{"formula": "CdZn4S2Se3", "sg": "Imm2", "case": "(100) slab, 3.9 Å film", "xc": "DFT (PBEsol)", "E_surf [J m-2]": 0.35}
{"formula": "Y3Fe2Co6Ni", "sg": "C2/m", "case": "neutral Y vacancy defect (16-fold site), 36-atom cell, from the pure elements", "xc": "SevenNet-0 (machine-learned potential)", "formation energy E_f [eV]": 1.97}
{"formula": "MgPd3P", "case": "(010)-oriented film, about 8 Å thick (on the ordered crystal's own axes), with Zn for the outermost Mg", "xc": "HSE06 hybrid DFT", "calculated bandgap energy [eV]": 0.00}
{"formula": "β-Sr2SiO4", "sg": "P21/c", "case": "Ru on the Sr site (17-fold site), 1 in 8", "xc": "PBE0", "calculated largest energy gap near the Fermi level [eV]": 3.491, "calculated HOMO-LUMO gap [eV]": 3.491, "total magnetic moment per cell [μ_B]": 4, "largest local spin magnetic moment μ_spin [μ_B]": 3.332}
{"formula": "CsRb3Br4F4", "sg": "Amm2", "xc": "r2SCAN meta-GGA", "G_VRH [GPa]": 8.18, "aggregate Young's modulus Y (VRH) [GPa]": 21.80, "enthalpy of mixing ΔH_mix from the I4/mmm end members RbBrF and CsBrF [meV per atom]": 6.530, "νH": 0.332, "aggregate compressional wave velocity VP [km s⁻¹]": 2.892, "speed of sound (shear waves, polycrystal) [km s⁻¹]": 1.449}
{"formula": "TaV2Ni", "sg": "Ama2", "xc": "TPSS", "calculated bandgap energy [eV]": 0.00}
{"formula": "scheelite LiYF4", "xc": "r2SCAN meta-GGA", "calculated bandgap energy [eV]": 8.92, "expt.": "band gap 10.0 eV (scheelite)"}
{"formula": "MgNiP2O7", "sg": "C2", "case": "N on the O site (site 1 of 4), 1 in 21", "xc": "HSE06 hybrid DFT", "remark": "doubtful: it includes the strain energy of another functional's geometry", "energy of substitution [eV]": 4.74}